Calculated properties

PET-OMAD-S (machine-learned potential) gives Ti3GaC (space group P4/mbm) (remark: doubtful) a min. optical phonon freq. at Γ (imag. as negative) of 49.38 cm⁻¹.